Calculated properties

BaCaMgP2 (#36) by r2SCAN+rVV10 and r2SCAN → C44 28.1 GPa, C55 36.5 GPa, C66 45.6 GPa
KSb4F13 (#82) by r2SCAN → C16 3.7 GPa
Pt2SeS (P-4m2) by r2SCAN → C11 190 GPa, C12 53.1 GPa, C13 117 GPa, C33 295 GPa, C44 22.4 GPa, C66 9.6 GPa
AgCrHfS4 (#8) by r2SCAN and PBEsol+U → C11 52.1 GPa, C12 25.9 GPa, C13 51.5 GPa, C22 141 GPa, C23 40.4 GPa, C33 104 GPa
Ba2MgBiAs (#36) by r2SCAN+rVV10 and r2SCAN → C11 68.3 GPa, C12 22.3 GPa, C13 25.4 GPa, C22 52.7 GPa, C23 20.9 GPa, C33 57.0 GPa
AgGaSiSe4 (#82) by r2SCAN+rVV10 and r2SCAN → C16 0.9 GPa
γ-Zr(H2PO4)(PO4)·2H2O by r2SCAN+rVV10 and r2SCAN → C44 5.3 GPa, C55 10.2 GPa, C66 13.7 GPa, C15 3.7 GPa, C25 6.9 GPa, C35 1.2 GPa
defect chalcopyrite cadmium gallium telluride (#82) by r2SCAN+rVV10 and r2SCAN → C11 48.6 GPa, C12 20.9 GPa, C13 28.3 GPa, C33 49.3 GPa, C44 27.0 GPa, C66 22.5 GPa